Simulation summary

## barium aluminum titanium oxide (BaAl2TiO6) [No. 11]
rigid-ion Morse (force field) results
K_0: 80 GPa

## Mg2SeTe [R3m]
r2SCAN results
average volume per atom: 30 Å³/atom

## VMoSSeTe2 [No. 156], pressure: 1 GPa
SCAN results
N(E) within ~0.4 eV of E_F: 0.203 states/eV per atom
spin polarization near E_F: -25.91 %
highest spin magnetic moment among all atomic sites: 0.993 μB

## YSc2N3 [I4/mmm], -2.25% biaxial strain in the (110) plane, other dimensions held
PBEsol results
⟨d_NN⟩: 2.170 Å
shortest N–neighbor distance in the first coordination shell: 2.124 Å
maximum first-shell N–neighbour separation r_max: 2.319 Å